Calculated properties

transition-state theory on HSE06-D3(BJ)//r²SCAN+rVV10 predicts that the reaction O-H* + AlMe2(OiPr) → O-AlMe2* + iPrOH (AlMe2(OiPr) = isopropoxodimethylaluminium) at a full inhibitor layer of (dimethylamino)trimethylsilane (bound by SiMe3(NMe2) + H* → SiC3H9* + C2H7N; 2.8 per nm²), less one molecule per cell, on amorphous SiO$_2$ with 4.1×10¹⁴ OH/cm² (supercell area 1.45 nm², p$_{gas}$ = 10 Pa) (remark: not checked against measurements; from a constrained structure, not a true saddle; one patch of a glass that a learned potential made; the slab has a lower form; the true top may be higher; with estimated vibrations) has an Arrhenius activation energy E$_a$ with the adsorbed state as initial state, T = 250 °C of 0.43 eV, a log10 of the first-order rate constant for reaction of the adsorbed species, in s⁻¹, at 250 °C of 8.9, a lg(k$_{rev}$/s⁻¹), T = 250 °C of 5.8 and a log10 γ (γ = reaction probability per collision) at 250 °C of -0.7. HSE06 on r²SCAN geometries gives a Ga atom (neighbours O at 1.85, 1.87 and 1.89 Å; nearest metal Zn at 2.84 Å; 1.78 Å from the defect) with the most spin in its sphere at an O vacancy (charge +1; the missing O was bonded to 2 Ga and 1 Zn; nearest metals Zn at 1.8 Å, Ga at 1.8 Å, Ga at 2.8 Å, Ga at 3.7 Å and In at 3.9 Å) in a-InGaZnO$_4$ (low density, 5.24 g/cc) (remark: a learned potential made the glass; this form is never the stable one in HSE06) a s-projected atomic spin population (PAW sphere) of 0.115 electrons, a p-orbital spin population in the atom's PAW sphere of 0.118 electrons and an on-site d spin population (PAW sphere) of 0.005 electrons. r²SCAN+rVV10//rev-vdW-DF2 gives CH3C(C)CCH2 adsorbed on Ru(0001) (remark: the same calculation in rev-vdW-DF2 missed its lab check) a formation energy relative to CH$_4$(g) and H$_2$(g) of 4.15 eV. ωB97M-V//PBE0-D3(BJ) predicts that the gas-phase reaction Si(allyl)(NMe2)3 → Si(NMe2)3 + allyl (remark: not checked against measurements) has a bond dissociation enthalpy (BDE) at 298 K of 329.3 kJ mol⁻¹, a Gibbs free energy of reaction at 298 K and 1 bar of 271 kJ mol⁻¹, a Gibbs free energy of reaction at 500 K and 1 bar of 230 kJ mol⁻¹ and a Gibbs free energy of reaction at 700 K and 1 bar of 190 kJ mol⁻¹. a mean-field microkinetic model on RPBE//rev-vdW-DF2 (worse than guessing on published processes) predicts that thermal ALD of Mo on Mo(110) from MoCp(CO)2(NO), then NH3, then H2 (doses: 10 Pa for 2 s then 100 Pa for 10 s then 100 Pa for 10 s, with 5 s purges) (remark: this model missed its lab check; the model has no sink for the precursor's carbon, so any that stays limits growth; no growth of Mo, with solid C favoured; that may be false, as this functional puts deposition too far uphill; not yet steady) has a net Mo loading per cycle at T = 300 °C of 0.021 atoms/nm². optB88-vdW//rev-vdW-DF2 gives MoO(OH)(ads) → MoO$_2$(ads) + H(ads) on Si-terminated Mo$_5$Si$_3$(110) (remark: the same calculation in rev-vdW-DF2 missed its lab check) an activation energy from the adsorbed reactant of 1.03 eV. a collision-limit estimate on r²SCAN-D4//PBE0-D3(BJ) gives the gas-phase reaction SnMe3(hfac) → SnMe3 + hfac (hfac: hexafluoroacetylacetonato) (remark: not checked against measurements) an upper limit of log10 k∞ (k∞ in s⁻¹) at 200 °C of -18.1, an upper limit of log10 k∞ (k∞ in s⁻¹) at 300 °C of -11.4 and an upper limit of log10 k∞ (k∞ in s⁻¹) at 400 °C of -6.7. r²SCAN gives an O atom (bonded to 3 Ga; 2.78 Å from the defect) at interstitial H (charge -1; as a hydroxyl; nearest metals Ga at 2.5 Å, Ga at 2.5 Å, Ga at 2.8 Å, Ga at 3.0 Å and Ga at 3.0 Å) in a-Ga$_2$O$_3$ (remark: such values missed their lab check; a learned potential made the glass; metals trap two of the electrons, and in HSE06 such forms are almost never as stable as charge +1; includes a lasting rearrangement of the glass) a ¹⁷O quadrupole coupling constant (C_Q) of 5.44 MHz and an asymmetry parameter η of the electric field gradient tensor of 0.64. rev-vdW-DF2 predicts that the band of the Si-Cl stretch of Cl bonded to Si (mixed with the motion of the slab's own bonds; one mode per cell) at the reacting site before the step Cl* + H* → HCl(g) (at the two atoms of one dimer (Si-Cl and Si-H)) on otherwise clean Si(001)-(2×1) surface (computational cell 2.4 nm² in area) has a mean bond distance of the stretching bonds of 2.098 Å. r²SCAN+rVV10 gives an isolated slab with 8 metal-atom layers built from bulk ferroelectric Pca21 Hf$_{0.5}$Zr$_{0.5}$O$_2$ in the (011) orientation (alternating hafnium and zirconium planes, polar direction c, 1 by 2 cell of area 75 Å² in which the positive face gains 1 OH⁻ and the negative face gains 1 H⁺) (remark: not checked against measurements) an interlayer spacing between cation layers 1 and 2 (numbered from the positively polarized surface) of 1.301 Å, an interlayer spacing between cation layers 2 and 3 (numbered from the positively polarized surface) of 2.118 Å, an interlayer spacing between cation layers 3 and 4 (numbered from the positively polarized surface) of 1.646 Å, an interlayer spacing between cation layers 4 and 5 (numbered from the positively polarized surface) of 1.890 Å, an interlayer spacing between cation layers 5 and 6 (numbered from the positively polarized surface) of 1.720 Å and an interlayer spacing between cation layers 6 and 7 (numbered from the positively polarized surface) of 1.961 Å. r²SCAN+rVV10 predicts that the reaction Hf(MeCp)2Me(OMe) → C14H19HfO* + H* (by C-H scission; Hf(MeCp)2Me(OMe) = methoxo(methyl)bis(methylcyclopentadienyl)hafnium) at a full inhibitor layer of butanal (bound by butanal → C4H7O* + ½ H2; 4.0 per nm²) on pristine W(110) (1.48 nm² of surface per supercell) has a Bader charge on the reacting W atom in the transition state of 0.16 e, a Bader charge on the reacting C atom in the transition state of 0.76 e and a Bader charge on the reacting H atom in the transition state of -0.33 e. r²SCAN on r²SCAN+rVV10 geometries gives one He atom in HfO$_2$ (amorphous) (single-cell bottleneck in a ring containing 3 hafnium and 3 oxygen atoms, center-to-nearest-atom distance 1.62 Å in the pristine glass, closest approach 1.94 Å between He and O) (remark: not checked against measurements; a learned potential made the glass) an E$_{TS}$ − E$_{gas}$ for permeation (TS: highest point of the easiest path through the glass, gas: free-gas reference state) of 2.25 eV and a diffusion activation energy E$_D$ (maximum along the most favourable pathway through the glass, measured from the most stable site) of 1.59 eV.